Calculated properties

| Compound | System | Theory | Remark | Result |
|---|---|---|---|---|
| otherwise bare GaN(10-10) | reaction Al(CH3)2* → AlCH3* + CH3* (decomposition of an adsorbed fragment; the group's CH3 moves to a surface Ga atom that is three or more bonds from its site, and its Al atom bonds to a surface N atom that is two bonds from its site) at two bonded surface atoms (Ga-H and N-Al(CH3)2), slab model with a 1.32 nm² lateral cell | r2SCAN+rVV10 | not checked against measurements | ΔE_rxn -0.55 eV |
| amorphous Al2O3 with 7.2 OH/nm² | Mo(CO)6 adsorbed on a full inhibitor layer of acetic acid (bound by AcOH + OH* → C2H3O2* + H2O; 5.4 per nm²), 1.11 nm² of surface per supercell | r2SCAN+rVV10 | not checked against measurements; one patch of a glass that a learned potential made; the reference layer relaxed to a lower form; the slab has a lower form | molecular adsorption energy (negative if bound) -0.57 eV |
| O vacancy near the amorphous Al2O3/amorphous InGaZnO4 interface | 2-coordinated site (all Al) in a-Al2O3, 2.0 Å away from interface 2, EF at the top of the a-InGaZnO4 valence band, μ set by molecular O2 | DFT-HSE06 | one site in one model; not converged with the cell's size; a lower structure may be missing; not checked against measurements | E_f (q = +2) -1.87 eV |
| Au substituting for Si at the Σ5 (001) twist grain boundary in diamond-cubic Si | charge state 0, one solute atom per 1.48 nm² | DFT-HSE06 | not checked against measurements | min E_seg vs. substitutional solute in bulk Si (E_seg < 0: segregation favored) -1.09 eV |
| TiO2 (anatase, 8 f.u.) with Gd on 1 of the Ti sites and 1 H in interstitial positions | most stable configuration found, fully relaxed cell, P1 symmetry, ideal anatase axes with a ≤ b | DFT-PBEsol | not checked against measurements; the cell is polar, so this may be a frozen ferroelectric's response; includes local shifts around the defects | ionic polarization calculated from formal charges 5.9 μC/cm² |
| atomic Cl adsorbed on Si-terminated MnP-type RhSi(011) (axes b < a < c) precovered with 3.8 (Cp) per nm² | slab area 1.58 × 10⁻¹⁴ cm² per cell | RPBE//rev-vdW-DF2 | the same calculation in rev-vdW-DF2 missed its lab check on clean surfaces; the layer rearranges into a higher form than its reference, and a lower one may exist; the search may have missed a lower arrangement of the layer | adsorption energy E_ads (negative = bound) -1.75 eV |
| 2H-WS2 | Cl_S-V_S associate, 2H, expt. lattice, +1 charge state | DFT-r2SCAN | such values missed their lab check, which had only other elements | initial-state W 4f core-level shift (CLS) in binding energy vs. pristine bulk, mean over 2 atoms 1.7 Å from the defect centre 0.72 eV; defect-induced change in the 4f binding energy of one tungsten atom 1.8 Å from the center of the defect (initial-state model, relative to the perfect crystal) 0.72 eV; initial-state S 2p core-level shift (CLS) in binding energy vs. pristine bulk, mean over 12 atoms 3.5 Å from the defect centre 0.54 eV |
| amorphous InGaZnO4 | O atom (bonded to 2 In and 1 Ga at 1.91 to 2.07 Å), defect-free quenched configuration #5 | HSE06 on r2SCAN geometries | such values missed their lab check; a learned potential made the glass | C_Q (e²qQ/h) of ¹⁷O 6.32 MHz |
| amorphous SiO2 with 4.1 OH per nm² | MoOF4 adsorbed on a full inhibitor layer of (dimethylamino)trimethylsilane (bound by SiMe3(NMe2) + H* → SiC3H9* + C2H7N; 2.8 per nm²), 1.45 nm² cell | HSE06-D3(BJ)//r2SCAN+rVV10 | not checked against measurements; one patch of a glass that a learned potential made; the slab has a lower form | molecular adsorption energy (negative if bound) -0.54 eV |
| hydroxylated monoclinic HfO2(001), with 7.6 bridging OH per nm² | surface O atom (bonded to H and 2 Hf; level with the surface's top heavy atom; one of 4 alike) | r2SCAN ΔSCF on r2SCAN+rVV10 geometries | its lab check passed, but had no case like this | oxygen 1s ionisation energy referred to the vacuum level and calibrated against one measured line 536.45 eV; O 1s BE shift from the substrate signal 1.15 eV; O 1s CLS in the initial-state approximation, relative to the substrate peak 0.00 eV; screening component of the substrate-referenced oxygen 1s binding-energy shift 1.15 eV |
| the gas-phase reaction [Al(OSiMe3)3]2 → 2 Al(OSiMe3)3 | - | a collision-limit estimate on ωB97M(2)//PBE0-D3(BJ) | not checked against measurements | upper bound on log10(k∞/s⁻¹) at 200 °C -9.8; upper bound on log10(k∞/s⁻¹) at 300 °C -4.2; upper bound on log10(k∞/s⁻¹) at 400 °C -0.3 |
| gaseous MoCp2(OH)2 | name: bis(cyclopentadienyl)dihydroxomolybdenum | ωB97M-V without VV10//ωB97X-D3(BJ) | - | dipole moment 3.97 D |